Formula	Space group	Method	Result
Li₂PbPaBr₈	P-1	r²SCAN+rVV10	number of electrons in occupied 4p states per Br atom 5.4; occupied Br 4p band center relative to the valence band maximum -3.27 eV
Ca₂Pd₄Ge₃Bi	P-4m2	r²SCAN	ρλ product along the least favorable axis 79.4 ×10⁻¹⁶ Ω m²